Compound  Symmetry  System  Theory  Remark  Result
monoclinic CuPb2As3  Cc  -  HSE06  -  electronic density of states near the Fermi level (within about 0.4 eV) 0.117 states/eV per atom
cubic Zr4C3O  Pm-3m  -  HISS+SOC  -  electronic density of states near the Fermi level (within about 0.4 eV) 0.196 states/eV per atom; ω_max(Γ) of the simulation cell 572.5 1/cm
ZrTi2Co6Sn3  Immm  -  PBEsol  -  electronic density of states near the Fermi level (within about 0.4 eV) 0.530 states/eV per atom; degree of spin polarisation around EF -0.14 %; G_VRH 83.08 GPa; Young's modulus (Voigt–Reuss–Hill average) 216.1 GPa; ω_max(Γ) of the simulation cell 256.1 1/cm; largest on-site spin moment 1.048 Bohr magnetons
monoclinic TaNbPt2S6Se2  Cm  ε_biax = -4.5% in the (001) plane, all other strains zero  r²SCAN+D3(BJ)  -  electronic density of states near the Fermi level (within about 0.4 eV) 0.322 states/eV per atom; strain energy per atom 35.35 meV per atom; avg. in-plane stress (+ = tension) -7.410 GPa
triclinic Hf3Zr3C  P1  -  AM05  -  electronic density of states near the Fermi level (within about 0.4 eV) 0.940 states/eV per atom
rhombohedral Zr2FeAl3  R-3m  -  LDA+SOC  -  electronic density of states near the Fermi level (within about 0.4 eV) 1.019 states/eV per atom; largest on-site spin moment 1.229 Bohr magnetons; maximum absolute m_orb over all atomic sites 0.058 Bohr magnetons
orthorhombic K2PbBiSb  Ima2  -  r²SCAN+SOC  -  electronic density of states near the Fermi level (within about 0.4 eV) 0.407 states/eV per atom
tetragonal Ta2CoRu5  I4/mmm  -  OFR2  -  electronic density of states near the Fermi level (within about 0.4 eV) 1.088 states/eV per atom
tetragonal Ca3Zn2Ga  P4/mmm  -  r2SCAN  -  electronic density of states near the Fermi level (within about 0.4 eV) 0.542 states/eV per atom
monoclinic PdTeI2  P21/m  -  rVV10  -  electronic density of states near the Fermi level (within about 0.4 eV) 0.265 states/eV per atom
γ-molybdenum monocarbide  P-6m2  -  r2SCAN  -  electronic density of states near the Fermi level (within about 0.4 eV) 0.214 states/eV per atom; G_VRH 252.5 GPa; Young's modulus (Voigt–Reuss–Hill average) 614.8 GPa; elastic stiffness c11 645.4 GPa; elastic stiffness c12 220.5 GPa; elastic stiffness c13 163.2 GPa
Y6AlGaSe4  C2/m  +1.5% biaxial strain in the (001) plane  PBEsol  -  electronic density of states near the Fermi level (within about 0.4 eV) 0.283 states/eV per atom; strain energy per atom 3.523 meV per atom; avg. in-plane stress (+ = tension) 1.527 GPa
orthorhombic BaPtAu4  Cmmm  -  r2SCAN  -  electronic density of states near the Fermi level (within about 0.4 eV) 0.284 states/eV per atom; ω_max(Γ) of the simulation cell 173.0 1/cm; energy relative to the composition-weighted average of BaPt5 and BaAu5 in their P6/mmm forms -41.98 meV per atom
triclinic Zr3CuAu2Ga3Sn3  P-1  -  r2SCAN  -  electronic density of states near the Fermi level (within about 0.4 eV) 0.378 states/eV per atom; G_VRH 39.88 GPa; Young's modulus (Voigt–Reuss–Hill average) 107.0 GPa; ω_max(Γ) of the simulation cell 223.3 1/cm; energy relative to the composition-weighted average of ZrAuGaSn and ZrCuGaSn in their Pmmm forms 4.096 meV per atom; Poisson's ratio (Voigt–Reuss–Hill average) 0.342
tetragonal HfTa2Cu  P4/mmm  -  r2SCAN  -  electronic density of states near the Fermi level (within about 0.4 eV) 0.906 states/eV per atom; ω_max(Γ) of the simulation cell 191.3 1/cm
MnPtNi4  P2/m  -  LDA  -  electronic density of states near the Fermi level (within about 0.4 eV) 1.387 states/eV per atom; degree of spin polarisation around EF -16.17 %; largest on-site spin moment 3.160 Bohr magnetons
tetragonal CaMgScAg3  I4/mmm  -  HSE12s  -  electronic density of states near the Fermi level (within about 0.4 eV) 0.485 states/eV per atom; energy relative to the composition-weighted average of Ca2ScAg3 and Mg2ScAg3 in their P4/mmm forms 13.64 meV per atom
cubic CaIn3Pd4  Im-3m  -  PBEsol  -  electronic density of states near the Fermi level (within about 0.4 eV) 0.423 states/eV per atom; ω_max(Γ) of the simulation cell 240.7 1/cm
tetragonal Ba2SrCa7Zn2  I4mm  constrained to the Ba2SrCa7Mg2 lattice  BEEF-vdW  -  electronic density of states near the Fermi level (within about 0.4 eV) 1.234 states/eV per atom
trigonal HgSnSeTe  P3m1  constrained to the HgZnSeTe lattice  LDA  -  electronic density of states near the Fermi level (within about 0.4 eV) 0.232 states/eV per atom
orthorhombic Pd3O4  Cmmm  -  r2SCAN  -  electronic density of states near the Fermi level (within about 0.4 eV) 0.450 states/eV per atom; ω_max(Γ) of the simulation cell 549.0 1/cm
BaMg2AuAg  Fmm2  -  LDA  -  electronic density of states near the Fermi level (within about 0.4 eV) 0.508 states/eV per atom
triclinic Cr4In  P-1  -  r2SCAN  -  electronic density of states near the Fermi level (within about 0.4 eV) 0.726 states/eV per atom; ω_max(Γ) of the simulation cell 317.7 1/cm
Cr3WSb8  P422  -3.6% biaxial strain in the (110) plane, other dimensions held  LDA  -  electronic density of states near the Fermi level (within about 0.4 eV) 0.708 states/eV per atom; degree of spin polarisation around EF 22.09 %; largest on-site spin moment 2.599 Bohr magnetons
tetragonal TaNi2Ge3  P4/mmm  -  PBEsol  -  electronic density of states near the Fermi level (within about 0.4 eV) 0.582 states/eV per atom; ω_max(Γ) of the simulation cell 226.2 1/cm
tetragonal Ir5Co  P4/mmm  -  optB88-vdW  -  electronic density of states near the Fermi level (within about 0.4 eV) 1.069 states/eV per atom; largest on-site spin moment 1.089 Bohr magnetons
orthorhombic BaCaNb2B8  Immm  -  optB88-vdW  -  electronic density of states near the Fermi level (within about 0.4 eV) 0.273 states/eV per atom
Gd2Co2SiGe5  Amm2  -  PBEsol  -  electronic density of states near the Fermi level (within about 0.4 eV) 0.465 states/eV per atom; degree of spin polarisation around EF -29.85 %; G_VRH 58.94 GPa; Young's modulus (Voigt–Reuss–Hill average) 150.6 GPa; ω_max(Γ) of the simulation cell 406.5 1/cm; largest on-site spin moment 6.925 Bohr magnetons
CdB2  P6/mmm  -  PBEsol  -  electronic density of states near the Fermi level (within about 0.4 eV) 0.229 states/eV per atom
orthorhombic Co3NiV2Si6  Fmm2  -  PBEsol  -  electronic density of states near the Fermi level (within about 0.4 eV) 0.358 states/eV per atom; G_VRH 86.69 GPa; Young's modulus (Voigt–Reuss–Hill average) 226.5 GPa; ω_max(Γ) of the simulation cell 427.6 1/cm; energy relative to the composition-weighted average of Co2VSi3 and Ni2VSi3 in their P-4m2 forms -27.94 meV per atom; Poisson's ratio (Voigt–Reuss–Hill average) 0.306
YRhPb  P4/nmm  -  r2SCAN  -  electronic density of states near the Fermi level (within about 0.4 eV) 0.655 states/eV per atom; ω_max(Γ) of the simulation cell 171.9 1/cm
hexagonal Fe3Ni3SbAs2  P-62m  -  PBEsol  not the ground state  electronic density of states near the Fermi level (within about 0.4 eV) 0.870 states/eV per atom; degree of spin polarisation around EF -47.96 %; G_VRH 35.07 GPa; Young's modulus (Voigt–Reuss–Hill average) 97.71 GPa; elastic stiffness c11 220.6 GPa; elastic stiffness c12 130.2 GPa